| Compound | Space group | Theory | Result |
|---|---|---|---|
| orthorhombic Mn<sub>2</sub>Fe<sub>10</sub>Pt<sub>2</sub>CoNi | Imm2 | PET-OMat-S (machine-learned potential) | bulk modulus B 143 GPa |
| Si5C3 | I-42m | DFT (r2SCAN) | shear modulus (VRH average) 143.3 GPa; E<sub>Hill</sub> 336.9 GPa; C11 315.5 GPa; C12 102.2 GPa; C13 105.0 GPa; C33 301.8 GPa |